Crystal & Case & Functional & Remark & Result \\
\hline
amorphous In-Ga-Zn oxide (In:Ga:Zn = 1:3:2) & O atom (bonded to 1 In and 2 Ga; 2.95 Å from the defect) at an O vacancy holding one H (charge -1; as H on metal; the missing O was bonded to 2 In, 1 Ga and 1 Zn; nearest metals Ga at 1.8 Å, In at 1.9 Å, Zn at 2.6 Å, In at 3.0 Å and Ga at 3.6 Å) & HSE06 on r2SCAN geometries & such values missed their lab check; a learned potential made the glass; it may ionize in a larger cell; metals trap two of the electrons, and in HSE06 such forms are almost never as stable as charge +1 & C_Q(¹⁷O) 4.73 MHz \\
O vacancy near the interface in HfO2/SiO2/Si(110) & 1.9 Å into the amorphous SiO2 from interface 1, the upper (110) face of Si against SiO2, total charge 0, reaction: Si-Si + H2 → Si-H + H-Si & r2SCAN + harmonic transition-state theory & one path at one site in one model; only H's modes are counted; no tunnelling; not checked against measurements & forward-rate isotope ratio, H over D, at T = 125 °C 2.9; forward-rate isotope ratio, H over D, at T = 400 °C 2.3; kr,H/kr,D at 125 °C 3.5; kr,H/kr,D at 400 °C 2.2 \\